Calculated properties

Compound; Method; Remark; Transition-state energy relative to the separately adsorbed reactants [eV]
AlH₃F* + RuF₄* → RuHF₄* + AlH₂F* on Ru(0001); r²SCAN+rVV10//rev-vdW-DF2; "the same calculation in rev-vdW-DF2 missed its lab check; only an estimate, as no saddle converged"; 1.81